At the transition-state theory on r2SCAN+rVV10 level, the reaction C6H6N* + H2 → aniline + H* at a full inhibitor layer of aniline (bound by aniline + OH* → C6H6N* + H2O; 4.2 per nm²) on Cu2O(100) with 5.6 bridging OH/nm² (model of native copper oxide) (1.43 nm² periodic slab, gas held at 10 Pa) (remark: this method missed its lab check on layers' densities and losses; a higher saddle may lie on the way; a lower path may exist) shows a lg(k_rev/s⁻¹), T = 250 °C of 2.7 and a log10 of the reaction probability at 250 °C of -17.1.
At the transition-state theory on optB88-vdW//r2SCAN+rVV10 level, the reaction Ru(EtCp)2 → C14H17Ru* + H* (by C-H scission, on the surface's metal atoms; Ru(EtCp)2 = bis(ethylcyclopentadienyl)ruthenium) at a full inhibitor layer of 1,3-dimethylimidazol-2-ylidene (bound by IMe → C5H7N2* + ½ H2; 3.4 per nm²) on bare TiN(100) (1.78 nm² cell, gas at 10 Pa) (remark: not checked against measurements; other bonds change too; with estimated vibrations) shows a lg(k_rev/s⁻¹), T = 250 °C of 4.4.